First-principles data

compound, space group, system, functional, result
Mg2SrWO6, "C2/m, monoclinic", -, rev-vdW-DF2, directionally averaged hole effective mass (harmonic mean) 1.728 mₑ
HgZnS2, "Pna21, orthorhombic", +2% (001) biaxial strain, Stillinger-Weber (force field), lowest zone-center optical phonon frequency (negative if imaginary) 56.71 1/cm